According to DFT-PBEsol, HfWCo [#69] (+1.5% equibiaxial strain in (100)) (remark: doubtful) has an energy relative to the unstrained cell of 8.026 meV/atom.
At the DFT-PBEsol level, BaTiO3 [Amm2] (+3% biaxial strain in the (001) plane) (remark: doubtful) shows an energy relative to the unstrained cell of 22.27 meV/atom.
According to PBE+D3(BJ), CdMgZn2Te4 [Pmm2] (+3% uniaxial strain along [010]) has an energy relative to the unstrained cell of 3.832 meV/atom and a uniaxial stress, positive in tension of 1.224 GPa.
At the PW91 level, GeSi<sub>3</sub>O<sub>8</sub> [#81] (+1% equibiaxial strain in (001)) shows an energy relative to the unstrained cell of 0.356 meV/atom and a mean in-plane stress, positive in tension of 0.412 GPa.
According to MEAM (force field), Pd2Co3 [R-3m] (+0.8% biaxial strain in the (001) plane) has an energy relative to the unstrained cell of 1.632 meV/atom and a mean in-plane stress, positive in tension of 2.474 GPa.
At the SevenNet-l3i5 (machine-learned potential) level, FeCoPtNi [#47] (under +3% shear between [010] and [100]) shows an energy relative to the unstrained cell of 4.011 meV/atom and a shear stress of 3.494 GPa.
At the vdW-DF-C09 level, ZrPtS<sub>4</sub> [#10] (uniaxial strain ∥ [010]: +1.5%) (remark: doubtful: it includes the strain energy of another functional's geometry) shows an energy relative to the unstrained cell of 2.279 meV/atom.
According to DFT-PBE, SnSiO<sub>4</sub> [#65] (-0.75% equibiaxial strain in (001)) has an energy relative to the unstrained cell of 1.572 meV/atom and a mean in-plane stress, positive in tension of -2.956 GPa.
At the MACE-MPA-0 (machine-learned potential) level, CsKO [F-43m] (+1.6% biaxial strain in the (111) plane, other dimensions held) shows an energy relative to the unstrained cell of 2.070 meV/atom and a mean in-plane stress, positive in tension of 0.690 GPa.
According to DFT-PBE, Y<sub>3</sub>Sc<sub>2</sub>AlN<sub>6</sub> [#156] (uniaxial strain ∥ [11-20]: +2.4%) has an energy relative to the unstrained cell of 5.430 meV/atom and a uniaxial stress, positive in tension of 5.740 GPa.
According to DFT-r2SCAN, L12 Pt3In [Pm-3m] (+0.8% biaxial strain in the (111) plane) (remark: doubtful: it includes the strain energy of another functional's geometry) has an energy relative to the unstrained cell of -1.517 meV/atom.
At the PET-MAD-S 1.6 (machine-learned potential) level, Sn<sub>2</sub>Si<sub>6</sub>C<sub>7</sub>Ge [#156] (-2% equibiaxial strain in (0001)) shows an energy relative to the unstrained cell of 11.71 meV/atom and a mean in-plane stress, positive in tension of -7.125 GPa.
According to PET-OMat-S (machine-learned potential), W<sub>2</sub>MoSi<sub>6</sub> [#21] (-1% equibiaxial strain in (001)) has an energy relative to the unstrained cell of 3.034 meV/atom and a mean in-plane stress, positive in tension of -3.678 GPa.
According to PET-OMAD-S (machine-learned potential), Cd<sub>2</sub>TiSnO<sub>6</sub> [#146] (ε<sub>biax</sub> = +2% in the (0001) plane, all other strains zero) has an energy relative to the unstrained cell of 11.71 meV/atom and a mean in-plane stress, positive in tension of 7.257 GPa.
At the GFN1-xTB (tight binding) level, InAlP2 [P-4m2] (-0.5% uniaxial strain along [110]) shows an energy relative to the unstrained cell of 0.105 meV/atom and a uniaxial stress, positive in tension of -0.281 GPa.
At the DFT-PBEsol level, In3GaAsSb3 [Cm] (+0.75% uniaxial strain along [100]) shows an energy relative to the unstrained cell of 0.399 meV/atom and a uniaxial stress, positive in tension of 0.563 GPa.
At the MEAM (force field) level, MnFeCo<sub>2</sub>Ni<sub>4</sub> [#12] (uniaxial strain ∥ [001]: -3.6%) shows an energy relative to the unstrained cell of 11.33 meV/atom and a uniaxial stress, positive in tension of -9.477 GPa.
At the DFT-PBE level, Ga<sub>3</sub>Al<sub>2</sub>N<sub>5</sub> [#119] (+2% [100] uniaxial strain, lateral dimensions fixed) shows an energy relative to the unstrained cell of 4.419 meV/atom and a uniaxial stress, positive in tension of 6.768 GPa.
At the RPBE level, Sc3In2N5 [I4/mmm] (+1.5% biaxial strain in the (001) plane, other dimensions held) shows an energy relative to the unstrained cell of 6.258 meV/atom and a mean in-plane stress, positive in tension of 5.416 GPa.
According to CHGNet 0.3.0 (machine-learned potential), YSc<sub>2</sub>N<sub>3</sub> [#164] (ε<sub>biax</sub> = +2% in the (10-10) plane, all other strains zero) has an energy relative to the unstrained cell of 11.82 meV/atom and a mean in-plane stress, positive in tension of 7.538 GPa.
At the DFT-PBE level, α-gallium phosphate (-1.5% [11-20] uniaxial strain, lateral dimensions fixed) shows an energy relative to the unstrained cell of 0.897 meV/atom and a uniaxial stress, positive in tension of -0.961 GPa.
According to PET-OMAD-S (machine-learned potential), InGaPAs [#8] (uniaxial strain ∥ [010]: -0.75%) has an energy relative to the unstrained cell of 0.383 meV/atom and a uniaxial stress, positive in tension of -0.675 GPa.
At the RPBE level, Li<sub>2</sub>TaNbO<sub>6</sub> [#146] (+2.25% equibiaxial strain in (10-10)) shows an energy relative to the unstrained cell of 4.859 meV/atom and a mean in-plane stress, positive in tension of 2.713 GPa.
At the r2SCAN+D3(BJ) level, Mg2CdZnSe4 [Pm] (+1% uniaxial strain along [100]) shows an energy relative to the unstrained cell of 0.560 meV/atom and a uniaxial stress, positive in tension of 0.709 GPa.